Task: estimate the r2SCAN meta-GGA result for a regular As-As bond with added NH near the interface of Al2O3 on As-terminated In0.5Ga0.5As(001) (1.2 Å into the In0.5Ga0.5As from interface 1, the upper As-terminated (001) face of In0.5Ga0.5As against Al2O3) (remark: one site in one model; one charge is only metastable; a lower structure may be missing; the passivant doesn't stay bonded at the defect; includes a wider rearrangement of the stack; the same calculation in HSE06 missed its lab check).
Answer: +2/+1 trap level above the In0.5Ga0.5As valence band edge -0.43 eV